Computed values

When Fe3RuNi8 [No. 12] is calculated with MACE-MPA-0 (machine-learned potential), the K0 is 209 GPa.

We ran r²SCAN on TaPb2 [No. 70] (+3% [010] uniaxial strain, lateral dimensions fixed) and found that its density of states within about 0.4 eV of the Fermi energy is 0.537 states/eV per atom, its energy difference ΔE with respect to the unstrained lattice is 10.86 meV/atom and its σ_uniaxial (tensile > 0) is 4.476 GPa.

When Ti2NbCu6Al3 [No. 123] is calculated with PET-OMat-S (machine-learned potential), the V/N is 13.9 Å^3/atom.

When CuCd2InS4 [No. 8] is calculated with MACE-MPA-0 (machine-learned potential), the K0 is 52 GPa.

When V2Si2O7 [No. 227] is calculated with rSCAN, the effective mass of electrons is 1.49 mₑ.

We ran LDA on C12Cl8N4Se2 [No. 12] and found that its calculated bandgap energy is 0.27 eV.

We ran MACE-MPA-0 (machine-learned potential) on YNi3Si2 [No. 191] and found that its elastic tensor component C44 is 94.59 GPa, its polycrystalline Poisson's ratio ν (Hill average) is 0.248, its speed of sound (longitudinal, polycrystalline) is 6.376 km s⁻¹, its transverse elastic wave velocity in the polycrystal is 3.689 km s⁻¹ and its Debye temperature ΘD from the average sound velocity is 504.8 K.

When Zn6S4SeTe [P3m1] is calculated with r²SCAN, the crystallographic density Dx is 4.681 g/cc, the average nearest-neighbor distance is 2.366 Å, the lattice parameter along the a axis is 3.925 Å, the cell length c is 19.33 Å and the average Zn-site bond length (4 nearest neighbors) is 2.411 Å.